the reaction Cu(P(CH3)3)Cp(g) → Cu(s) + P(CH3)3(g) + 5/2 C2H2(g) by r2SCAN+rVV10//rev-vdW-DF2 (remark: this method missed its lab check, putting depositions too far uphill) -> reaction energy (electronic) 5.20 eV, Δ$_{r}$G at 200 °C, p$_{i}$ = 1 bar for every gas 3.07 eV, Δ$_{r}$G at 300 °C, p$_{i}$ = 1 bar for every gas 2.68 eV, Δ$_{r}$G at 400 °C, p$_{i}$ = 1 bar for every gas 2.29 eV
diamond-cubic Ge (Fd-3m), interstitial Mn, net spin 5 μB at charge +2 and 4 μB at charge +1 by DD-r2SCAN + one-dimensional multiphonon theory with HSE06 coupling (remark: the carrier changes its orbital on the way; from an extrapolated curve; other routes probably dominate; such values missed their lab check badly, and real capture can be far faster) -> direct multiphonon electron capture cross-section at 300 K, charge state +2 4e-18 cm²
baddeleyite-type hafnia, H$_{\mathrm{i}}$–H$_{\mathrm{i}}$ pair, net spin 1 μB at charge +1 and 0 μB at charge 0, in a metastable form at charge +1 by DD-r2SCAN (remark: one charge is never the lowest (negative U)) -> (0/+) level relative to the valence band maximum 1.92 eV, (0/+) level's depth below the conduction band minimum 4.66 eV
the reaction MoO2(acac)* → MoO2* + acac* on Mo(321), acac: acetylacetonate by harmonic transition-state theory on r2SCAN+rVV10//rev-vdW-DF2 (remark: the same calculation in rev-vdW-DF2 missed its lab check on barriers; a lower path, on which other bonds change too, may exist; a much lower path may exist) -> log10 of the forward rate constant in s⁻¹ at 200 °C -8.6, log10 of the forward rate constant in s⁻¹ at 300 °C -4.5, log10 of the forward rate constant in s⁻¹ at 400 °C -1.6, log10 of the reverse rate constant in s⁻¹ at 300 °C, per site at unit coverages -10.9
gas-phase reaction NbI4 → NbI3 + I by optB88-vdW//PBE0-D3(BJ) (remark: not checked against measurements) -> enthalpy change for the reaction at 298 K 291.6 kJ mol⁻¹
antiparallel BL PtSe$_{2}$ in the AbC AcB → AbC BaC sliding transition, under a vertical pressure of 2 GPa, sites lettered from the bottom, anions in capitals by r2SCAN+rVV10 (remark: this method missed its lab check) -> shear soliton width (Frenkel-Kontorova model) 2.35 nm
La4RuCd (F-43m), r2SCAN structure by PBEsol + Boltzmann transport with a constant mean free path (remark: the same calculation in r2SCAN missed its lab check) -> ordinary R$_{H}$ (295 K, B → 0) -3.08 ×10⁻¹⁰ m³/C
initially bare Al(110), after adsorbing 2.2 I per nm², removal of one surface atom as Al(g), 0.90 nm² cell by rev-vdW-DF2//r2SCAN+rVV10 (remark: not checked against measurements; an upper bound) -> energy cost of removal at the easiest site found, with any ligands abstracted from the surface 3.52 eV
zinc blende Si$_{0.5}$Ge$_{0.5}$ (F$\bar{4}$3m), Re$_{\mathrm{Si}}$, an ordered alloy, net spin 2 μB at charge +1 and 1 μB at charge 0 by DD-r2SCAN (remark: such values missed their lab check) -> photoluminescence linewidth at 0 K for recombination of a conduction-band electron with the defect in charge state +1 0.09 eV
surface reaction Al(C$_{2}$H$_{5}$)$_{3}$Cl* → Al(C$_{2}$H$_{5}$)$_{3}$* + Cl* on the Al-terminated γ-TiAl(110) surface by harmonic transition-state theory on rev-vdW-DF2 (remark: this method missed its lab check on barriers; only an estimate, as no saddle converged) -> log10 of the forward rate constant in s⁻¹ at 200 °C 7.5, log10 of the forward rate constant in s⁻¹ at 300 °C 8.4, log10 of the forward rate constant in s⁻¹ at 400 °C 9.1, log10 of the reverse rate constant in s⁻¹ at 300 °C, per site at unit coverages 9.1
H at an interstitial site in amorphous In-Ga-Zn oxide (In:Ga:Zn = 1:1:4 at. ratio), 156-atom sample no. 4 by HSE06 + transition-state theory with r2SCAN prefactors (remark: a learned potential made the glass; the activation energy is too high, to judge by measurements) -> log10 of the defect diffusion coefficient in cm²/s at 100 °C, with the Fermi level at the CBM and trapping at charge -1 -15.5, log10 of the defect diffusion coefficient in cm²/s at 200 °C, with the Fermi level at the CBM and trapping at charge -1 -12.5, log10 of the defect diffusion coefficient in cm²/s at 300 °C, with the Fermi level at the CBM and trapping at charge -1 -10.6, log10 of the defect diffusion coefficient in cm²/s at 400 °C, with the Fermi level at the CBM and trapping at charge -1 -9.3
a single Mo adatom on two layers of pseudomorphic Ta on W(110) by r2SCAN+rVV10 (remark: the added element's arrangement is assumed) -> nearest-neighbour distance to Ta at the preferred adsorption site 2.49 Å, z$_{ad}$ − z$_{top}$(clean) at the lowest-energy site 1.77 Å, Bader charge at the most stable site -0.44 e, Hirshfeld spin moment (absolute value) of the adsorbed atom at its global-minimum adsorption site 0.00 Bohr magnetons
α-cristobalite SiO2(101) with 4.9 single silanols per nm², O atom (in C4H12NO3Si; bonded to 2 O) of the adsorbed product of the step O-SiMe2(NMe2)* + O3 → O-SiMe(NMe2)(CH2-OOOH)* (earlier: SiMe2(NMe2)2 binds at O-H and loses NMe2 as HNMe2), coverage 0.61 per nm² by r2SCAN ΔSCF on r2SCAN+rVV10 geometries (remark: not checked against measurements; the product may have lower forms; less sure, as electrons probably drifted into a level that the hole pulls down) -> core-level O 1s binding-energy shift (relative to O bonded to 2 O in gaseous O3) -7.04 eV, final-state (screening) part of the O 1s shift (relative to O bonded to 2 O in gaseous O3) -2.38 eV
wurtzite Al$_{0.75}$Sc$_{0.25}$N doped with 8.33% B on the cation sites, (0001) film at 0% biaxial strain, one quasi-random Al32Sc12B4N48 cell, single domain by r2SCAN+rVV10 (remark: not checked against measurements) -> piezoelectric tensor component e$_{33}$ 2.24 C m⁻², piezoelectric tensor component e$_{31}$ -0.60 C m⁻², piezoelectric tensor component e$_{15}$ -0.26 C m⁻², effective piezoelectric stress coefficient e$_{31}$,f of a clamped film -1.73 C m⁻²
an N dangling bond (backed by two Si) near the interface of Si3N4 on the polar faces of GaN, 1.8 Å into the amorphous Si3N4 from interface 2, the N face, (000-1), of GaN against Si3N4, total charge 0, reaction: among the atoms of N• + H2, a step that breaks N-H and N-H and forms N-H by HISS (remark: one path at one site in one model; a more direct path may be much lower; an end point may not be fully relaxed; more than one step, with one saddle converged; not checked against measurements) -> E$_{TS}$ relative to neutral DB + H$_{2}$(g) 0.20 eV
ferroelectric LiNbO3 (R3c), Ce on Li's site by r2SCAN with HSE06 band edges (remark: not checked against measurements) -> ZPL energy for hole capture by the +2 charge state 3.17 eV, relaxation energy E$_{rel}$ (hole capture, initial charge +2) 0.80 eV, mean phonon energy E$_{ph}$ for capture of a hole by the +2 charge state 68 meV, HR factor S, lower limit (h⁺ capture, charge state +2) 11.9, ΔE$_{b}$ (classical, nonradiative hole capture, q = +2) 1.74 eV, luminescence band width at 300 K for capture of a hole by the defect with charge +2 0.59 eV
amorphous In-Ga-Zn-O (In:Ga:Zn = 10:1:1), O atom (bonded to 3 In; 2.81 Å from the defect) at interstitial H (charge -1; as a hydroxyl; nearest metals In at 2.5 Å, In at 2.6 Å, In at 2.8 Å, In at 2.8 Å and Zn at 3.4 Å) by HSE06 on r2SCAN geometries (remark: such values missed their lab check; a learned potential made the glass; it may ionize in a larger cell; metals trap two of the electrons, and in HSE06 such forms are almost never as stable as charge +1) -> NQCC C_Q for ¹⁷O 5.13 MHz
12.5% Ge-substituted polar orthorhombic ZrO$_{2}$ (Pca21) with layer-by-layer dopant filling of adjacent cation planes normal to a, stress-free, Zr28Ge4O64 cell by HSE06 hybrid DFT (remark: not checked against measurements) -> ε$_{∞}$ (mean) 4.61
gaseous SbHMe⁻, singlet, anion of: hydrido(methyl)antimony by ωB97X-D3(BJ) -> Hirshfeld atomic charge of Sb -0.59 e, Hirshfeld charge q of the H atom bonded only to the central Sb -0.13 e, Hirshfeld partial charge on the methyl (Me) ligand -0.28 e
Mg$_{5}$Tl$_{2}$ (Ibam), r2SCAN structure, axes c < a < b by r2SCAN+SOC + Boltzmann transport with a constant mean free path (remark: the same calculation in r2SCAN missed its lab check) -> single-band carrier concentration at 295 K from the absolute value of the mean R$_{H}$ 2.86 ×10²² cm⁻³, Hall mobility per nm of mean free path at 295 K 1.24 cm²/Vs
bare Si0.5Ge0.5(100), with buckled dimers (p(2×2)) versus amorphous Al2O3 with 7.2 OH per nm², initial uptake of SiH2Cl2 with no inhibitor, precursor at 10 Pa by transition-state theory on r2SCAN+rVV10 (no better than guessing on published processes) (remark: this method missed its lab check on sticking probabilities; first steps on ideal surfaces, not a film's selectivity; one patch of a glass that a learned potential made; the slab has a lower form; this approach missed its lab check on selectivity; uptake on Al2O3 may be too high; uptake on bare SiGe may be too low) -> log10 of the uptake rate on bare SiGe over that on Al2O3 (400 °C) -3.2
the sublimation 1/2 Zr2(C6H18N4Si)2(NMe2)4(s) → ZrC10H30N6Si(g) (C6H18N4Si has SMILES CN(C)[Si]([N-2])(N(C)C)N(C)C), molecular crystal, space group C2/c, 2 formula units per primitive cell by PBE0-D4//rev-vdW-DF2 (remark: the same calculation in rev-vdW-DF2 missed its lab check on differences between like compounds) -> static sublimation energy without vibrational contributions 264.1 kJ mol⁻¹, heat of sublimation at 298 K 260.6 kJ mol⁻¹
a-Al$_{2}$O$_{3}$ with an OH site density of 7.2 sites/nm², reaction O-H* + SiHCl3 → O-SiHCl2* + HCl, 1.11 nm² cell by HSE06-D3(BJ)//r2SCAN+rVV10 (remark: not checked against measurements; one patch of a glass that a learned potential made; other bonds change too; the slab has a lower form) -> adsorbed-product state energy with respect to the isolated reactants -1.54 eV, reaction energy between isolated reactants and isolated products -1.10 eV, energy cost of desorbing the volatile by-product 0.44 eV
low-density amorphous InGaZnO$_{4}$ (5.24 g/cm³), O atom (bonded to 1 In, 1 Ga and 2 Zn; 2.77 Å from the defect) at an O vacancy holding two H (charge 0; as two H on metals; the missing O was bonded to 2 In and 1 Ga; nearest metals Ga at 1.8 Å, In at 2.3 Å, In at 2.4 Å, Ga at 3.2 Å and Ga at 3.4 Å) by r2SCAN meta-GGA (remark: not checked against measurements; a learned potential made the glass; with the core hole its sign may differ) -> O 1s BE shift (initial state only) vs. mean O BE of the defect-free film -0.51 eV, O 1s binding energy shift in the initial-state approximation, relative to the same atom without the defect -0.36 eV
single W atom on free-standing ML 1H-MoSe$_{2}$ with a pair of nearest-neighbour vacant Se columns by RPBE on r2SCAN+rVV10 geometries (remark: the same calculation in r2SCAN+rVV10 missed its lab check; a lower state that displaces an atom of the sheet isn't counted) -> maximum binding energy over all sites, relative to the free atom (positive = bound) 5.87 eV, energy relative to an adatom on the pristine sheet at its deepest site -4.89 eV
gas-phase reaction Al(CH3CH(CH2)CH3)2(CH3) → Al(CH3CH(CH2)CH3)(CH3CHCH2)(CH3) + CH3 by rev-vdW-DF2//PBE0-D3(BJ) (remark: not checked against measurements) -> enthalpy change for the reaction at 298 K 299.8 kJ mol⁻¹
perovskite SrTiO3 with 1 Ba for Sr in 4 formula units, (111) film at 0% biaxial strain, space group Pm, pseudocubic axes a ≤ b ≤ c, single domain at 0 K and fixed strain by DFT (PBEsol) (remark: the same calculation in r2SCAN+rVV10 missed its lab check; for one orientation of the dopants; the cell is polar, so this may be a frozen ferroelectric's response; omits the quantum motion that keeps real SrTiO3 non-polar) -> minimum principal static relative permittivity 90.9, principal static dielectric constant ε$_{2}$ (ε$_{1}$ ≤ ε$_{2}$ ≤ ε$_{3}$) 182, maximum static dielectric eigenvalue ε$_{max}$ 251
gas-phase ion-pair formation e⁻ + AlMe(NCO) → Al(NCO)⁺ + CH3⁻ + e⁻ by CCSD(T)//ωB97X-D3(BJ) (remark: not checked against measurements) -> 0 K thermochemical threshold energy 10.56 eV
Ga$_{2}$O$_{3}$ in the amorphous state, Ga atom (bonded to 4 O at 1.82 to 1.87 Å) (the 3rd highest in coupling of 3 such), defect-free, quenched sample 2 by LAK on r2SCAN geometries (remark: such values missed their lab check; a learned potential made the glass) -> nuclear quadrupole coupling constant C_Q of ⁷¹Ga -16.1 MHz
gas-phase reaction Ga(NEt2)3 + HF → GaF(NEt2)2 + HNEt2 by ωB97M(2)//PBE0-D3(BJ) (remark: not checked against measurements) -> ΔH(298 K) of reaction -63.6 kJ mol⁻¹
RuTi (Pm$\bar{3}$m), anti-phase boundary on the (110) plane, with a shift of 1/2[1-11] by r2SCAN meta-GGA (remark: rough) -> excess volume per unit fault area, ΔV/A 0.12 Å
gas-phase reaction MgCl → Mg + Cl by r2SCAN-D4//PBE0-D3(BJ) (remark: not checked against measurements) -> DH_298 (bond dissociation enthalpy) 345.2 kJ mol⁻¹